First-principles data

The V_O–Li_Be center in alpha-BeO (charge -1, atom: Li with 3 O at 1.83 to 1.85 Å, part of the defect) was studied in r2SCAN ΔSCF (remark: such values missed their lab check, which had only other elements), where its core-level Li 1s binding-energy shift (relative to Li on Be's site at charge -1) equals -0.04 eV, its initial-state part of the Li 1s shift (relative to Li on Be's site at charge -1) equals 0.28 eV and its final-state (screening) part of the Li 1s shift (relative to Li on Be's site at charge -1) equals -0.32 eV.